First-principles data

MGGAC gives Rb2AgF5 [P4/mmm, #123] an average DOS within approximately ±0.2 eV of the Fermi level of 0.653 states/eV per atom.
DFT-r2SCAN gives Sr3InO [Pm-3m, #221] (-1% equibiaxial strain in (001)) an average DOS within approximately ±0.2 eV of the Fermi level of 0.830 states/eV per atom, an orientationally averaged unscreened plasma frequency of 3.036 eV, a Drude plasma frequency for light polarized in the basal plane of 3.123 eV, a c-axis Drude plasma frequency of 2.854 eV, a directionally averaged resistivity–mean free path product of 22.09 10⁻¹⁶ Ω m² and a product of resistivity and electron mean free path in the ab plane of 20.33 10⁻¹⁶ Ω m².
r²SCAN+rVV10 predicts that Ba3CoO6 [C2/m] has an average DOS within approximately ±0.2 eV of the Fermi level of 0.406 states/eV per atom, a DOS spin polarization near EF of -99.89 % and a largest on-site spin moment of 1.823 μB.
DFT-PBEsol gives Ba2CaNbO6 [C2/m] an average DOS within approximately ±0.2 eV of the Fermi level of 0.959 states/eV per atom, a shear modulus (VRH average) of 40.07 GPa, an aggregate Young's modulus Y (VRH) of 107.4 GPa, a ν_VRH of 0.340, a speed of sound (longitudinal, polycrystalline) of 5.441 km/s and a polycrystalline shear wave velocity of 2.682 km/s.
WC gives V2W3CN4 [P3m1, #156] an average DOS within approximately ±0.2 eV of the Fermi level of 0.403 states/eV per atom.
DFT-HSE06 gives B20 NiSi [P213] an average DOS within approximately ±0.2 eV of the Fermi level of 0.227 states/eV per atom.
optB88-vdW gives Ba3GeN [Pm-3m, #221] (lattice parameters set to Ba3SnN values) an average DOS within approximately ±0.2 eV of the Fermi level of 1.470 states/eV per atom.
GFN1-xTB (tight binding) predicts that Ge3C [P63mc] has an average DOS within approximately ±0.2 eV of the Fermi level of 0.134 states/eV per atom, a shear modulus (VRH average) of 31.25 GPa, an aggregate Young's modulus Y (VRH) of 84.50 GPa, a C11 of 124.2 GPa, a C12 of 87.05 GPa and a C13 of 58.72 GPa.
DFT-PBEsol predicts that Sr2NiCu [R3m, #160] (lattice parameters set to Sr2AuCu values) has an average DOS within approximately ±0.2 eV of the Fermi level of 0.741 states/eV per atom, an orientationally averaged unscreened plasma frequency of 3.556 eV, a Drude plasma frequency for light polarized in the basal plane of 3.632 eV, a directionally averaged resistivity–mean free path product of 18.35 10⁻¹⁶ Ω m² and a product of resistivity and electron mean free path in the ab plane of 16.83 10⁻¹⁶ Ω m².
DFT-PBEsol predicts that CuGaW2O6 [R3, #146] has an average DOS within approximately ±0.2 eV of the Fermi level of 0.504 states/eV per atom.
DFT-HSE06 predicts that ScLaAl2Si2 [P-3m1, #164] has an average DOS within approximately ±0.2 eV of the Fermi level of 0.215 states/eV per atom, a shear modulus (VRH average) of 59.78 GPa, an aggregate Young's modulus Y (VRH) of 145.7 GPa, a C11 of 195.3 GPa, a C12 of 71.66 GPa and a C13 of 45.96 GPa.
LAK gives TaNiSi [F-43m, #216] (P = 5 GPa) an average DOS within approximately ±0.2 eV of the Fermi level of 0.645 states/eV per atom and a Fermi-surface average of vF of 4.138 10⁵ m/s.
r²SCAN+rVV10 gives LaAl [I4/mmm, #139] an average DOS within approximately ±0.2 eV of the Fermi level of 0.859 states/eV per atom.
LDA+SOC gives VTi3C4 [Cmmm] an average DOS within approximately ±0.2 eV of the Fermi level of 0.329 states/eV per atom.
r²SCAN+rVV10 predicts that RhPt3 [Pmmm, #47] has an average DOS within approximately ±0.2 eV of the Fermi level of 1.795 states/eV per atom.
rVV10 predicts that ZrTe2S [P2_1/m, #11] has an average DOS within approximately ±0.2 eV of the Fermi level of 0.236 states/eV per atom, a shear modulus (VRH average) of 23.79 GPa, an aggregate Young's modulus Y (VRH) of 59.49 GPa and a ν_VRH of 0.250.
DFT-PBEsol predicts that BaSrCa2Li [P4/mmm, #123] has an average DOS within approximately ±0.2 eV of the Fermi level of 1.410 states/eV per atom, a shear modulus (VRH average) of 6.55 GPa, an aggregate Young's modulus Y (VRH) of 16.89 GPa, a C11 of 26.19 GPa, a C12 of 8.71 GPa and a C13 of 6.14 GPa.
HSE12 predicts that CaTiPd2 [P4/mmm, #123] has an average DOS within approximately ±0.2 eV of the Fermi level of 0.493 states/eV per atom.
DFT-r2SCAN predicts that GeSi7 [R3] has an average DOS within approximately ±0.2 eV of the Fermi level of 0.055 states/eV per atom, a shear modulus (VRH average) of 73.01 GPa, an aggregate Young's modulus Y (VRH) of 172.0 GPa, a C11 of 185.9 GPa, a C12 of 39.16 GPa and a C13 of 41.43 GPa.
r²SCAN-L predicts that VMo [Cmmm] (on the lattice of VAl) has an average DOS within approximately ±0.2 eV of the Fermi level of 1.067 states/eV per atom and a Fermi-surface average of vF of 4.431 10⁵ m/s.
mTASK gives ScO2 [P-1, #2] an average DOS within approximately ±0.2 eV of the Fermi level of 0.293 states/eV per atom.
TM predicts that CuGeAsTe [R3m, #160] has an average DOS within approximately ±0.2 eV of the Fermi level of 0.275 states/eV per atom and a Fermi-surface average of vF of 4.507 10⁵ m/s.
DFT-r2SCAN predicts that Hg5S2SeTe2 [C2/m, #12] has an average DOS within approximately ±0.2 eV of the Fermi level of 0.374 states/eV per atom.
DFT-HSE06 predicts that ScGe [Cmcm, #63] (-0.8% equibiaxial strain in (001)) has an average DOS within approximately ±0.2 eV of the Fermi level of 0.391 states/eV per atom, a Fermi-surface average of vF of 5.886 10⁵ m/s, an E_strain of 1.551 meV per atom and a mean in-plane stress σ∥ (positive = tensile) of -1.741 GPa.
DFT-HSE06 gives La2Pd2PNO2 [P4mm, #99] (remark: doubtful: this method may have relaxed the cell to another structure than the given one) an average DOS within approximately ±0.2 eV of the Fermi level of 0.201 states/eV per atom.
DFT-r2SCAN predicts that FeCo4 [I4/m, #87] has an average DOS within approximately ±0.2 eV of the Fermi level of 0.680 states/eV per atom, a DOS spin polarization near EF of -62.30 % and a largest on-site spin moment of 2.907 μB.
PBEsol+SOC predicts that LaEuPo2 [P4/mmm, #123] ([001]–[100] shear strain: +2.25%) has an average DOS within approximately ±0.2 eV of the Fermi level of 0.682 states/eV per atom, a largest on-site spin moment of 6.586 μB and a maximum absolute m_orb over all atomic sites of 0.141 μB.
DFT-r2SCAN predicts that TaVN [P31m] has an average DOS within approximately ±0.2 eV of the Fermi level of 0.396 states/eV per atom.
DFT-r2SCAN gives YInSc2Te2 [P4mm, #99] (+1.6% (001) biaxial strain, out-of-plane dimension fixed) an average DOS within approximately ±0.2 eV of the Fermi level of 0.900 states/eV per atom, an E_strain of 4.473 meV per atom and a mean in-plane stress σ∥ (positive = tensile) of 1.746 GPa.
vdW-DF3-opt2 gives Hf2Ta2CN3 [P4mm, #99] (lattice parameters set to Hf2Zr2CN3 values) an average DOS within approximately ±0.2 eV of the Fermi level of 0.353 states/eV per atom.
WC gives Cu3Au-type MnPt3 an average DOS within approximately ±0.2 eV of the Fermi level of 0.815 states/eV per atom, a Fermi-surface average of vF of 4.089 10⁵ m/s, a DOS spin polarization near EF of 25.14 % and a largest on-site spin moment of 3.785 μB. In experiments on MnPt3 (Pm-3m), the ordered moment is 3.6 μB (for Mn).
DFT-HSE06 predicts that NbCu2 [Immm, #71] has an average DOS within approximately ±0.2 eV of the Fermi level of 0.261 states/eV per atom and a Fermi-surface average of vF of 6.023 10⁵ m/s.